Simulation summary

Formula; System; Theory; Remark; Result
gaseous CHFBrI⁺; doublet, rearranged, cation of: bromofluoroiodomethane; ωB97X-D3(BJ); -; "zero-point energy EZP 0.548 eV; smallest harmonic wavenumber 158 cm^-1; highest harmonic frequency 3189 cm^-1"
gaseous Rh(chd); name: (1,3-cyclohexadiene)rhodium; ωB97X-D3(BJ); -; zero-point energy EZP 3.382 eV
gaseous IrCp; name: (cyclopentadienyl)iridium; ωB97X-D3(BJ); -; zero-point energy EZP 2.255 eV
gaseous AlCl2(OtBu)⁻; doublet, anion of: (tert-butoxo)dichloroaluminium; ωB97X-D3(BJ); -; zero-point energy EZP 3.509 eV
gaseous Hf(OMe)4; name: tetramethoxohafnium; ωB97X-D3(BJ); -; zero-point energy EZP 4.519 eV
gaseous Ga(OEt); name: ethoxogallium; ωB97X-D3(BJ); -; zero-point energy EZP 1.898 eV
gaseous Zr(OH)3⁻; singlet, anion of: trihydroxozirconium; ωB97X-D3(BJ); -; "zero-point energy EZP 0.945 eV; smallest harmonic wavenumber 80 cm^-1; highest harmonic frequency 3985 cm^-1"
gaseous NbO2(OH)⁺; doublet, cation of: hydroxodioxoniobium; ωB97X-D3(BJ); -; "zero-point energy EZP 0.501 eV; smallest harmonic wavenumber 180 cm^-1; highest harmonic frequency 3835 cm^-1"
gaseous Ir(acac)(cod); name: (acetylacetonato)(1,5-cyclooctadiene)iridium; ωB97X-D3(BJ); -; zero-point energy EZP 8.156 eV
gaseous SiCl(NHMe); name: chloro(methylamido)silicon; ωB97X-D3(BJ); -; "zero-point energy EZP 1.551 eV; smallest harmonic wavenumber 160 cm^-1; highest harmonic frequency 3611 cm^-1"
gaseous tBu⁻; singlet, anion of: tert-butyl radical; ωB97X-D3(BJ); the ion is at best metastable; zero-point energy EZP 3.123 eV
gaseous Nb(NtBu)F; name: (tert-butylimido)fluoroniobium; ωB97X-D3(BJ); -; zero-point energy EZP 3.503 eV
gaseous CHFClI; name: chlorofluoroiodomethane; ωB97X-D3(BJ); -; "zero-point energy EZP 0.569 eV; smallest harmonic wavenumber 198 cm^-1; highest harmonic frequency 3179 cm^-1"
gaseous VCp⁻; sextet, anion of: (cyclopentadienyl)vanadium; ωB97X-D3(BJ); a ground state's spin is unsure; zero-point energy EZP 2.217 eV
gaseous SeCl(NCO); name: chloro(isocyanato)selenium; ωB97X-D3(BJ); -; "zero-point energy EZP 0.396 eV; smallest harmonic wavenumber 23 cm^-1; highest harmonic frequency 2344 cm^-1"
gaseous Fe(CO)2(NO)⁻; singlet, anion of: dicarbonyl(nitrosyl)iron; ωB97X-D3(BJ); a ground state's spin is unsure; "zero-point energy EZP 0.600 eV; smallest harmonic wavenumber 59 cm^-1; highest harmonic frequency 1998 cm^-1"
gaseous HfCl4(OH2); name: aquatetrachlorohafnium; ωB97X-D3(BJ); -; "zero-point energy EZP 0.813 eV; smallest harmonic wavenumber 59 cm^-1; highest harmonic frequency 3904 cm^-1"
gaseous SiH3(NH2)⁺; doublet, cation of: aminosilane; ωB97X-D3(BJ); -; "zero-point energy EZP 1.337 eV; smallest harmonic wavenumber 110 cm^-1; highest harmonic frequency 3544 cm^-1"
gaseous SnH(NMe2)2; name: bis(dimethylamido)hydridotin; ωB97X-D3(BJ); -; zero-point energy EZP 4.628 eV
gaseous YOCl; name: chlorooxoyttrium; ωB97X-D3(BJ); -; zero-point energy EZP 0.084 eV
gaseous LuS; name: lutetium monosulfide; ωB97X-D3(BJ); -; "zero-point energy EZP 0.030 eV; vibrational frequency (harmonic) 488 cm^-1"
gaseous WF4Cl; name: chlorotetrafluorotungsten; ωB97X-D3(BJ); -; "zero-point energy EZP 0.282 eV; smallest harmonic wavenumber 111 cm^-1; highest harmonic frequency 750 cm^-1"
gaseous ZnHF; name: fluorohydridozinc; ωB97X-D3(BJ); -; zero-point energy EZP 0.226 eV
gaseous GeI3⁻; singlet, anion of: triiodogermyl radical; ωB97X-D3(BJ); -; zero-point energy EZP 0.051 eV